TASK run on substitutional silicon defect (Si_C) near the SiO2-on-SiC interface (4H polytype, (11-20) plane), in 4H-SiC, d = 2.0 Å from interface 2, site CN = 4 (Si) (remark: one site in one model; a metastable level in HSE06; the same calculation in HSE06 missed its lab check) finished: trap energy E_T − E_V for the +1/0 transition, with E_V of 4H-SiC = 0.11 eV